C13H13N5O in P-1 was studied in hybrid DFT (HSE06), where its calculated minimum vertical gap between the valence and conduction bands equals 4.30 eV and its calculated E_gap with SO coupling equals 4.25 eV. NaCaBr3 in R-3 was studied in hybrid DFT (HSE06), where its calculated minimum vertical gap between the valence and conduction bands equals 5.86 eV, its calculated E_gap with SO coupling equals 5.71 eV and its calculated spin-orbit-corrected direct band-gap energy equals 5.71 eV. Within r2SCAN+rVV10, Sr4SnI4 in C2/m is found to have a calculated minimum vertical gap between the valence and conduction bands of 0.52 eV and a calculated E_gap with SO coupling of 0.41 eV. LuMnF6 in I4/mmm was studied in hybrid DFT (HSE06), where its calculated minimum vertical gap between the valence and conduction bands equals 3.39 eV. C6H18N4O7S2 in P-1 was studied in hybrid DFT (HSE06), where its calculated minimum vertical gap between the valence and conduction bands equals 5.48 eV and its calculated E_gap with SO coupling equals 5.44 eV. Rb2Sn2BiP in P3m1 was studied in hybrid DFT (HSE06), where its calculated minimum vertical gap between the valence and conduction bands equals 0.06 eV, its calculated E_gap with SO coupling equals 0.05 eV and its calculated spin-orbit-corrected direct band-gap energy equals 0.07 eV. Within DFT (r2SCAN), CaCm2H8 in Immm is found to have a calculated minimum vertical gap between the valence and conduction bands of 1.28 eV. BiMgMnO6 in P-1 was studied in hybrid DFT (HSE06), where its calculated minimum vertical gap between the valence and conduction bands equals 1.33 eV and its calculated E_gap with SO coupling equals 1.29 eV. CaNiMnO(PO4)2 in Pnma was studied in hybrid DFT (HSE06), where its calculated minimum vertical gap between the valence and conduction bands equals 2.14 eV. Within hybrid DFT (HSE06), PbAsF5 in P1 is found to have a calculated minimum vertical gap between the valence and conduction bands of 5.94 eV, a calculated E_gap with SO coupling of 5.28 eV and a calculated spin-orbit-corrected direct band-gap energy of 5.51 eV. Within hybrid DFT (HSE06), Rb3PbF7 in Cm is found to have a calculated minimum vertical gap between the valence and conduction bands of 5.07 eV, a calculated E_gap with SO coupling of 4.98 eV and a calculated spin-orbit-corrected direct band-gap energy of 5.10 eV. K4Mo5O15(SeO3)2·2H2O in C2 was studied in DFT (r2SCAN), where its calculated minimum vertical gap between the valence and conduction bands equals 3.14 eV. Within r2SCAN+rVV10, ReTeSeCl4 in I-4 is found to have a calculated minimum vertical gap between the valence and conduction bands of 2.57 eV and a calculated E_gap with SO coupling of 2.31 eV. Within r2SCAN+rVV10, RbCuRuCl6 in C2 is found to have a calculated minimum vertical gap between the valence and conduction bands of 0.50 eV. Within hybrid DFT (HSE06), K6CoS4 in P63mc is found to have a calculated minimum vertical gap between the valence and conduction bands of 2.94 eV. Within r2SCAN+U+rVV10, KLiVCl6 in C2 is found to have a calculated minimum vertical gap between the valence and conduction bands of 1.03 eV. Within hybrid DFT (HSE06), Bi4Al7CrO18 in P2 is found to have a calculated minimum vertical gap between the valence and conduction bands of 3.68 eV and a calculated E_gap with SO coupling of 3.46 eV. Within r2SCAN+rVV10, C6H16I4N2Pb in P21/c is found to have a calculated minimum vertical gap between the valence and conduction bands of 2.60 eV and a calculated E_gap with SO coupling of 1.73 eV. Within hybrid DFT (HSE06), Li2CeI6 in P-31m is found to have a calculated minimum vertical gap between the valence and conduction bands of 1.89 eV, a calculated E_gap with SO coupling of 1.59 eV and a calculated spin-orbit-corrected direct band-gap energy of 1.64 eV. Within r2SCAN+U, BaSr2CoF8 in P2/m is found to have a calculated minimum vertical gap between the valence and conduction bands of 4.47 eV. BaCu2SiS4 in I222 was studied in hybrid DFT (HSE06), where its calculated minimum vertical gap between the valence and conduction bands equals 2.19 eV and its calculated E_gap with SO coupling equals 2.18 eV. C6H5N2Cl in P-1 was studied in hybrid DFT (HSE06), where its calculated minimum vertical gap between the valence and conduction bands equals 3.54 eV and its calculated E_gap with SO coupling equals 3.50 eV. Within hybrid DFT (HSE06), Sr2OsN4 in P21/m is found to have a calculated minimum vertical gap between the valence and conduction bands of 2.77 eV, a calculated E_gap with SO coupling of 2.74 eV and a calculated spin-orbit-corrected direct band-gap energy of 2.78 eV. Mn3Sn3Te2O16 in Cm was studied in hybrid DFT (HSE06), where its calculated minimum vertical gap between the valence and conduction bands equals 1.48 eV and its calculated E_gap with SO coupling equals 1.44 eV.